First-principles data

rev-vdW-DF2 gives iodine replacing one molybdenum atom 4.6 Å beneath the silicon-terminated (10-11) face of hexagonal MoSi2 (remark: this method missed its lab check on pure metals; metastable, as a structure with a displaced host atom lies lower) an incorporation energy of I in place of Mo (I supplied by gaseous HI minus ½ H2, displaced atom going to crystalline Mo) of 7.06 eV.
RPBE on rescaled rev-vdW-DF2 geometries gives S in place of one Rh atom 3.7 Å below the Rh(100) surface (remark: the same calculation in rev-vdW-DF2 missed its lab check on pure metals) a substitution energy of S for Rh (S referenced to gas-phase H2S minus H2, Rh to solid Rh) of 1.60 eV.
r²SCAN+rVV10 on rescaled rev-vdW-DF2 geometries gives arsenic replacing one host atom in the outermost plane of the molybdenum (110) surface (remark: the same calculation in rev-vdW-DF2 missed its lab check on pure metals) a formation energy of substitutional As at the Mo site relative to AsH3(g) − 3/2 H2(g) and Mo(s) of -2.58 eV and an energy of segregation from the corresponding site 4.4 Å deep to this site (negative if favorable) of -2.33 eV.
rev-vdW-DF2 predicts that Cl in place of one Ti atom 2.8 Å below the Si/Ti-terminated C54-TiSi2(131) surface (axes a < b < c, Cl relaxes off the site) (remark: this method missed its lab check on pure metals; metastable, as a structure with a displaced host atom lies over 1 eV lower) has an incorporation energy of Cl in place of Ti (Cl supplied by gaseous HCl minus ½ H2, displaced atom going to crystalline Ti) of 4.67 eV.